Calculations on ScIn5Al6O18 (Pmc21, no. 26) with HSE06 yield a density of 6.13 g/cm³ and an energy above competing phases of 54 meV/atom.

Calculations on SrTiInSi2 (Cmcm, no. 63) with r²SCAN (remark: the magnetic order is undecided) yield a largest atomic moment of 0.27 μB, a magnetisation of 0.00 T, a size of the spin polarisation at Fermi level of 0.00 % and a lead of parallel spins over the best other order of -2 meV per magnetic atom.

Calculations on CaBi2O6 (P-31m, no. 162) with r²SCAN yield a net moment of 0.00 μB/atom.

With r²SCAN, we obtain for Co2PdZn2 (P4/nmm, no. 129) an energy of formation of -0.21 eV/atom.

Calculations on SrRhO3 (Pnma, no. 62) (double counting: following, bands: r2scan, kelvin: 600) with r2SCAN+DMFT at 600 K yield a magnetic ions' share of the states at the poorer edge of the gap by DMFT, taken as 0 if there is no gap or a wide band sets it of 0.00 %.

Calculations on Nb2AsP (Pmn21, no. 31) with r²SCAN yield a net moment of 0.00 μB/atom.

Calculations on LaRh (Cmcm, no. 63) with r²SCAN yield a net moment of 0.00 μB/atom.

Calculations on Cs2KCr3H12 (Pmna, no. 53) with r²SCAN yield a volume of 13.8 Å³/atom.